When the interface between Ba and InP (110) is calculated with r2SCAN with HSE06 band edges (remark: this method failed a lab check: a barrier's change between two contacts on one III–V crystal; this method failed a lab check: a barrier's change between two nitrides or other such compounds on Si or Ge), the Φ$_{Bn}$ is 0.12 eV and the Φ$_{Bp}$ is 1.21 eV.

We ran r2SCAN with HSE06 band edges on the interface between Sc and CdS (10-10) (remark: this method failed a lab check: a barrier's change between two contacts on one III–V crystal; this method failed a lab check: a barrier's change between two nitrides or other such compounds on Si or Ge) and found that its Φ$_{Bn}$ is -0.09 eV and its Φ$_{Bp}$ is 2.25 eV.

We ran r2SCAN+rVV10 on a hexagonal MoN (10-10)/hexagonal LaSeF (10-10) stack (remark: this method failed a lab check: work of separation) and found that its work of separation is 1.01 J/m2.

When Ia-3 In2O3(100) on P-421m AgYTe2(001) is calculated with r2SCAN+rVV10, the work of separation is 1.62 J/m2, the d$_{min}$ (film–substrate) is 2.05 Å and the interface dipole potential is 0.15 eV.

When a cubic Si (111)/tetragonal MgGeAs$_2$ (110) stack is calculated with r2SCAN+rVV10, the d$_{min}$ (film–substrate) is 2.34 Å.

We ran r2SCAN+rVV10 on a hexagonal NbAu$_2$ (10-10)/trigonal Te (10-10) stack (remark: this method failed a lab check: work of separation) and found that its work of separation is 2.71 J/m2.

We ran r2SCAN+rVV10 on R32 Ni3S2(10-11) on I-42m Cu2CdSnTe4(001) and found that its d$_{min}$ (film–substrate) is 2.33 Å and its interface dipole potential is 0.02 eV.

We ran r2SCAN with HSE06 band edges on Ba on SiGe(110) and found that its Φ$_{Bn}$ is 0.64 eV and its Φ$_{Bp}$ is 0.39 eV.

We ran r2SCAN+rVV10 on Ni (111) bonded to Nb$_2$C (01−12) (anti-CdI2 type) and found that its equilibrium interfacial distance d$_0$ is 1.79 Å.

We ran r2SCAN+rVV10 on Sb (0001) bonded to ZrSi$_2$ (001) (C49 type) and found that its work of separation is 0.74 J/m2, its work of adhesion (lesser of the work of separation and twice the metal surface energy) is 0.60 J/m2, its contact angle θ is 0 deg and its equilibrium interfacial distance d$_0$ is 2.35 Å.

When the GaAs/Al$_x$Ga$_{1-x}$As (x = 0.375) interface, (001) orientation, at the in-plane lattice constant of AlAs is calculated with HSE06+SOC, the band offset CBM(Al$_{0.375}$Ga$_{0.625}$As) − CBM(GaAs) is 0.292 eV, the band offset VBM(GaAs) − VBM(Al$_{0.375}$Ga$_{0.625}$As) is 0.223 eV, the calculated band gap of GaAs is 1.271 eV and the calculated band gap of Al$_{0.375}$Ga$_{0.625}$As is 1.786 eV.

When P63/mmc MoTe2(0001) on C2/c ZnSiO3(110) is calculated with r2SCAN+rVV10, the work of separation is 0.40 J/m2, the d$_{min}$ (film–substrate) is 2.93 Å and the interface dipole potential is -0.66 eV.

We ran r2SCAN with HSE06 band edges on the interface between NiSi and Si (110), with interfacial Ga (remark: this method failed its lab check) and found that its Φ$_{Bn}$ is 0.53 eV and its Φ$_{Bp}$ is 0.59 eV.

We ran a dielectric-dependent hybrid+SOC on the β-(Al$_x$In$_{1-x}$)$_2$O$_3$ (x = 0.75)/β-Ga$_2$O$_3$ interface, (010) orientation, at the in-plane lattice constant of β-Al$_{1.5}$In$_{0.5}$O$_3$ (remark: this method failed a lab check: barrier for holes) and found that its band offset VBM(β-Al$_{1.5}$In$_{0.5}$O$_3$) − VBM(β-Ga$_2$O$_3$) is -0.249 eV.

When a-HfO$_2$ with a Zr$_3$Co overlayer is calculated with DFT-r2SCAN (remark: a learned potential made the glass), the work function of the metal surface exposed by separating the interface is 3.383 eV and the unrelaxed interfacial separation energy per unit area is 3.506 J/m2.

We ran r2SCAN+rVV10 with HSE06 band edges on orthorhombic CsO (010) covered by cubic CsH (100) and found that its band offset VBM(CsH) − VBM(CsO) is -0.84 eV and its band offset CBM(CsH) − CBM(CsO) is -0.85 eV.

When Pm-3n Nb3Sn(110) on Pnma GdAlO3(001) is calculated with r2SCAN+rVV10, the d$_{min}$ (film–substrate) is 2.01 Å and the interface dipole potential is 0.28 eV.

We ran r2SCAN+rVV10 with HSE06 band edges on cubic Ca$_3$PN (100) covered by trigonal BaMg$_2$Sb$_2$ (10-11) and found that its band offset VBM(BaMg$_2$Sb$_2$) − VBM(Ca$_3$PN) is -0.28 eV and its band offset CBM(BaMg$_2$Sb$_2$) − CBM(Ca$_3$PN) is -0.74 eV.

We ran r2SCAN+rVV10 on a tetragonal LaOF (001)/cubic ZrN (100) stack (remark: this method missed its lab check) and found that its bulk static dielectric constant of the film material along the film normal is 10.7 and its bulk ε$_∞$,zz of the film material (z along the film normal) is 3.15.

When the interface between PtSn$_4$ and O-terminated diamond (111) is calculated with DFT-r2SCAN, the interface energy is -1.87 J/m2.

When TiAl (101) bonded to KBr (001) (rock salt type) is calculated with r2SCAN+rVV10 with HSE06 band edges, the Φ$_{Bn}$ is 1.46 eV.

We ran r2SCAN+rVV10 with HSE06 band edges on Hf (0001) bonded to LiCl (001) (rock salt type) and found that its Φ$_{Bn}$ is 3.11 eV.

When a rhombohedral MoB$_2$ (10-14)/tetragonal Zr$_3$GeO$_8$ (101) Schottky contact is calculated with r2SCAN+rVV10 with HSE06 band edges (remark: this method failed a lab check: a barrier's change between two metals on one substrate), the Φ$_{Bn}$ is 1.81 eV and the Φ$_{Bp}$ is 3.90 eV.

We ran r2SCAN+rVV10 with dielectric-dependent hybrid r2SCAN band edges on F-43m ZnTe(110) on I-42d CuAlTe2(110) (remark: this method missed its lab check) and found that its band offset CBM(ZnTe) − CBM(CuAlTe$_2$) is -0.25 eV.

We ran r2SCAN+rVV10 on an orthorhombic CaAg (010)/trigonal HfTe$_2$ (0001) stack and found that its work of separation is 1.12 J/m2, its d$_{min}$ (film–substrate) is 3.02 Å and its contact potential difference Φ(CaAg) − Φ(HfTe$_2$) is -2.02 eV.

When rhombohedral TlBiS$_2$ (10-14) covered by cubic PbSe (110) is calculated with r2SCAN+rVV10 with HSE06 band edges, the band offset VBM(PbSe) − VBM(TlBiS$_2$) is 0.07 eV.

When a hexagonal Ti$_2$AlN (0001)/monoclinic MgV$_2$O$_6$ (10-1) stack is calculated with r2SCAN+rVV10, the d$_{min}$ (film–substrate) is 1.97 Å and the interface dipole potential is -0.20 eV.

We ran HSE06+SOC on the Al$_x$Ga$_{1-x}$Sb (x = 0.125)/CdSe interface, (110) orientation, at the in-plane lattice constant of Al$_{0.125}$Ga$_{0.875}$Sb and found that its band offset VBM(Al$_{0.125}$Ga$_{0.875}$Sb) − VBM(CdSe) is 1.454 eV, its calculated band gap of Al$_{0.125}$Ga$_{0.875}$Sb is 0.711 eV and its calculated band gap of CdSe is 1.387 eV.

When a cubic RuSi (110)/rhombohedral RbDyS$_2$ (10-11) stack is calculated with r2SCAN+rVV10, the work of separation is 1.03 J/m2, the d$_{min}$ (film–substrate) is 2.16 Å and the interface dipole potential is 2.82 eV.

We ran r2SCAN+rVV10 on a cubic Fe (100)/tetragonal BaTiO$_3$ (100) stack (remark: this method failed a lab check: work of separation) and found that its work of separation is 2.89 J/m2.

When the interface between ScRu and α-Ga$_2$O$_3$ (0001) is calculated with r2SCAN with HSE06 band edges (remark: this method failed its lab check), the Φ$_{Bn}$ is -0.19 eV and the Φ$_{Bp}$ is 4.81 eV.

When Mo3Si on ZnSe(110) is calculated with r2SCAN with HSE06 band edges (remark: this method failed a lab check: a barrier's change between two contacts on one III–V crystal; this method failed a lab check: a barrier's change between two nitrides or other such compounds on Si or Ge), the Φ$_{Bn}$ is 1.08 eV and the Φ$_{Bp}$ is 1.21 eV.